Calculated properties

Calculations on BaAu2SnS4 in No. 20 with HSE06 + SOC yield an intrinsic conductivity per unit relaxation time (σ/τ) at T = 900 K of 0.00059 ×10¹⁸ per Ω m s.